Simulation summary

Ag3SeO3F3 (space group R3); SevenNet-0 (machine-learned potential); lowest zone-centre optic mode frequency (negative when imaginary) 17.98 cm⁻¹
CoPdSe3 (space group R3c); PET-OMAD-S (machine-learned potential); lowest zone-centre optic mode frequency (negative when imaginary) 106.5 cm⁻¹
Mn2Fe3Co2 (space group Cm); PET-OMat-S (machine-learned potential); lowest zone-centre optic mode frequency (negative when imaginary) 115.9 cm⁻¹
monoclinic Na2YLaO4 (space group P2/m, monoclinic); DFT (PBEsol); lowest zone-centre optic mode frequency (negative when imaginary) 61.46 cm⁻¹; ⟨ε_∞⟩ 3.765; n_avg (long-wavelength limit, mean over directions) 1.940
monoclinic Co8Pd3 (space group C2/m, monoclinic); EAM (force field); lowest zone-centre optic mode frequency (negative when imaginary) 74.49 cm⁻¹
cubic HfMnIrSn (space group F-43m, cubic); DFT (PBEsol); lowest zone-centre optic mode frequency (negative when imaginary) 156.5 cm⁻¹
hexagonal TiV2AlC2 (space group P63/mmc, hexagonal); DFT (PBEsol); lowest zone-centre optic mode frequency (negative when imaginary) 88.32 cm⁻¹
ScTaZn4 (space group P63mc); PET-OMAD-S (machine-learned potential); lowest zone-centre optic mode frequency (negative when imaginary) 77.29 cm⁻¹
trigonal Na2ThP2 (space group P-3m1, trigonal); DFT (PBEsol); lowest zone-centre optic mode frequency (negative when imaginary) 124.7 cm⁻¹; ⟨ε_∞⟩ 9.734; n_avg (long-wavelength limit, mean over directions) 3.120
monoclinic TiW2TaC4 (space group C2/m, monoclinic); MACE-MPA-0 (machine-learned potential); lowest zone-centre optic mode frequency (negative when imaginary) 47.31 cm⁻¹
hexagonal VNiGe (space group P-6m2, hexagonal); SevenNet-l3i5 (machine-learned potential); lowest zone-centre optic mode frequency (negative when imaginary) 63.62 cm⁻¹
InAl7As7Sb (space group Cm); PET-OMat-S (machine-learned potential); lowest zone-centre optic mode frequency (negative when imaginary) 47.49 cm⁻¹
rhombohedral BaZrPI (space group R3m, rhombohedral); MACE-MPA-0 (machine-learned potential); lowest zone-centre optic mode frequency (negative when imaginary) 58.45 cm⁻¹
monoclinic ordered In0.5Al0.5Te (space group Cm, monoclinic); DFT (PBEsol); lowest zone-centre optic mode frequency (negative when imaginary) 11.08 cm⁻¹
hexagonal RbICl2 (space group P63/mmc, hexagonal); SOGGA11; lowest zone-centre optic mode frequency (negative when imaginary) 11.07 cm⁻¹
tetragonal LaLiF4 (space group P4/mmm, tetragonal); DFT (PBEsol); lowest zone-centre optic mode frequency (negative when imaginary) -177.9 cm⁻¹; ⟨ε_∞⟩ 2.434; n_avg (long-wavelength limit, mean over directions) 1.560; double refraction (n_e − n_o) -0.074
tetragonal Li2MgHgF6 (space group P4/mmm, tetragonal); PET-MAD-S 1.6+D3(BJ) (machine-learned potential); lowest zone-centre optic mode frequency (negative when imaginary) -265.7 cm⁻¹
tetragonal NaGaGeO4 (space group I-4, tetragonal); DFT (PBEsol); lowest zone-centre optic mode frequency (negative when imaginary) 127.8 cm⁻¹
cubic Nb6AlSnC2 (space group Fm-3m, cubic); MACE-MPA-0 (machine-learned potential); lowest zone-centre optic mode frequency (negative when imaginary) -67.08 cm⁻¹
orthorhombic Ti2Cu3Al (space group Cmmm, orthorhombic); r2SCAN meta-GGA; lowest zone-centre optic mode frequency (negative when imaginary) 33.91 cm⁻¹
monoclinic La2Ag2Cu (space group C2/m, monoclinic); PET-MAD-S 1.6 (machine-learned potential); lowest zone-centre optic mode frequency (negative when imaginary) 46.25 cm⁻¹
orthorhombic Sr3SnH2 (space group Cmcm, orthorhombic); PET-OMat-S (machine-learned potential); lowest zone-centre optic mode frequency (negative when imaginary) 45.46 cm⁻¹
tetragonal UCoSn5 (space group P4/mmm, tetragonal); PET-OMat-S (machine-learned potential); lowest zone-centre optic mode frequency (negative when imaginary) 53.22 cm⁻¹
monoclinic KNaCeCl6 (space group Cm, monoclinic); MACE-MPA-0 (machine-learned potential); lowest zone-centre optic mode frequency (negative when imaginary) 18.32 cm⁻¹
cubic LiHfRhGe (space group F-43m, cubic); r2SCAN meta-GGA; lowest zone-centre optic mode frequency (negative when imaginary) 169.0 cm⁻¹
monoclinic C7H10O5 (space group P21, monoclinic), under 3 GPa pressure; HSE06+D3(BJ); lowest zone-centre optic mode frequency (negative when imaginary) 62.85 cm⁻¹
tetragonal ZrPd5In (space group P4/mmm, tetragonal); DFT (PBEsol); lowest zone-centre optic mode frequency (negative when imaginary) 105.7 cm⁻¹
orthorhombic MgTiAg4 (space group Cmmm, orthorhombic); SevenNet-0 (machine-learned potential); lowest zone-centre optic mode frequency (negative when imaginary) -33.61 cm⁻¹
trigonal LiPbCoH6 (space group P3m1, trigonal); MACE-MPA-0 (machine-learned potential); lowest zone-centre optic mode frequency (negative when imaginary) 51.38 cm⁻¹
CO2 (space group Pbcn), at 2 GPa; r2SCAN+D3(BJ); lowest zone-centre optic mode frequency (negative when imaginary) -36.30 cm⁻¹
tetragonal BaCu2GaS4 (space group I-42m, tetragonal); SevenNet-0 (machine-learned potential); lowest zone-centre optic mode frequency (negative when imaginary) 53.04 cm⁻¹
orthorhombic AgCuS (space group Cmcm, orthorhombic), biaxially strained by -3% in the (001) plane, cell otherwise fixed; DFT (PBEsol); lowest zone-centre optic mode frequency (negative when imaginary) 29.60 cm⁻¹